Simulation summary

GaAlPSb [R3m] / DFT-PBE / lattice parameter along the a axis 4.157 Å / c-axis lattice parameter 20.42 Å / ρ_calc 4.068 g/cm³ / average nearest-neighbour interatomic distance 2.468 Å / closest atom–atom distance 2.378 Å
GeSi6C6Sn [Cm], neutral carbon on the silicon site (site 2 of 6), pure-element reservoirs, 42-atom supercell / PET-MAD-S 1.6 (machine-learned potential) / E_f 3.5 eV
TiZrSi2 (010) surface [P21/m], 7.4 Å thick / DFT (LDA) / WF 4.0 eV
B2 TlMg / DFT-PBEsol / DOS within ~0.4 eV of EF 0.370 states/eV per atom
MoFeSi2, (001)-oriented slab, approximately 9 Å thick, indexed in the ordered unit cell, with Cr on the outermost Mo sites / DFT-r2SCAN (remark: doubtful) / WF 4.1 eV
As2Te3, sulfur incorporated on the arsenic sublattice (3-fold site) in a sheet, doped with 12.5% sulfur / optB86b-vdW (remark: doubtful) / WF 4.7 eV
NbZr3C4 (11-20) surface [R-3m], 8.2 Å thick / DFT (LDA) / theoretical band gap 0.0 eV
Pt2FeMo [P4/mmm] / DFT-PBEsol / E_f -0.3 eV per atom
Pb, (0001) film, about 12 Å thick, with Sn for the outermost Pb / DFT-PBEsol / DOS within ~0.2 eV of EF 0.544 states/eV per atom
Ga2Na2Si3GeO12 [P1] / DFT-PBEsol / direction-averaged hole mass mh (harmonic mean) 3.229 m₀ / excess enthalpy over a mechanical mixture of C2/c NaGaSi2O6 and C2/c NaGaGe2O6 2.696 meV atom⁻¹
B2 ZnAu (110) surface [Pm-3m], 13.5 Å thick / WC / WF 5.0 eV
Fe6Sn2GeSi3 [P-6m2] / PET-OMat-S (machine-learned potential) (remark: doubtful: the cell and its end members may not have kept one structure) / excess enthalpy over a mechanical mixture of P-6m2 Fe2GeSi and P-6m2 Fe2SnSi -4.444 meV atom⁻¹
PdPtGeSi [Pmc21] / vdW-DF-C09 / DOS within ~0.2 eV of EF 0.240 states/eV per atom
Cd2SeTe [R3m], (11-20) surface, 4.5 Å film / PBE+D3 / electron affinity 3.5 eV
WTaN2 (100) surface [Imm2], 7.3 Å thick / DFT-PBE / WF 4.5 eV
Al2Ga3InP2As4 [P1] / DFT-PBEsol / E_f -0.4 eV per atom
InAs [R-3m], iron incorporated on the indium sublattice, (111)-oriented, in-plane biaxial strain of +0.8%, 1 of 16 sites doped / DFT-PBEsol (remark: doubtful: the k-mesh, or the interpolation on it, may be too coarse) / DOS within ~0.4 eV of EF 0.523 states/eV per atom
HfTe2 [P-3m1], neutral vacancy on the hafnium sublattice, 27-atom host supercell, Hf-rich regime / MACE-MPA-0 (machine-learned potential) (remark: doubtful: it includes the strain energy of another functional's geometry) / E_f 3.8 eV
Sn2GeSiO8 [P2], neutral vacancy on the tin sublattice (site 1 of 2), pure-element reservoirs, 48-atom supercell / DFT-PBEsol / E_f 11.3 eV
Al3NiRu [I4mm] / DFT-PBE (remark: without LO-TO splitting) / highest Γ-point phonon frequency 411 cm-1
CdAl2Se4 [I41/amd], In substituting for Cd, 1 in 4 / DFT-PBE (remark: doubtful) / net magnetic moment of the simulation cell (spin only) 0.000 μB / largest atomic spin magnetic moment 0.000 μB
Al2SeS, atomically thin sheet / DFT-PBEsol (remark: doubtful) / electron affinity 4.1 eV
L10 PtPd [P4/mmm] / DFT-r2SCAN (remark: doubtful) / DOS within ~0.4 eV of EF 1.461 states/eV per atom / alloy formation energy referenced to the Fm-3m phases of palladium and platinum -43.10 meV atom⁻¹
PdSbSe (001) surface [P213], 9.5 Å thick / r²SCAN+rVV10 (remark: doubtful) / WF 4.9 eV